MS0 predicts that the (101) tetragonal CuNiZr4 surface in P4/mcc, No. 124 (film thickness 8.0 Å) has a work function Φ of 3.48 eV.
r2SCAN meta-GGA predicts that the (001) monoclinic GaPt3Fe surface in C2/c, No. 15 (film thickness 8.7 Å) has a work function Φ of 5.03 eV.
DFT (PBEsol) predicts that Y2CoS in P21/m has a net spin moment of 0.13 μ_B/atom.
BEEF-vdW predicts that a Tl_Al center (12-fold site) in cubic Al8Fe5 in I-43m, No. 217 (substitution level 1/16) (remark: doubtful: it includes the strain energy of another functional's geometry) has a ΔE_sub of 2.87 eV.
MS0 gives the (001) surface of K2TiBr4I2 in C2/m (18.7 Å film) (remark: doubtful: it includes the strain energy of another functional's geometry) an E_surf of 0.06 J/m².
r2SCAN+D3(BJ)-ATM predicts that a neutral In-on-Ti antisite (11-fold site) in Ti5InGa2 in I4/mcm (32-atom cell, from the pure elements) has a formation enthalpy of 0.46 eV.
PBEsol+DMFT gives a Ga_Fe center in trigonal InFe2Ba3O9 in P-3m1, No. 164 (substitution level 1/4) a largest screened d-shell local moment in the paramagnetic phase of 3.057 Bohr magnetons and a largest instantaneous d-shell magnetic moment of 3.301 Bohr magnetons.
r2SCAN meta-GGA predicts that the (100) surface of Pt2CuGa in I4/mmm (6.0 Å film) has an E_surf of 1.77 J/m².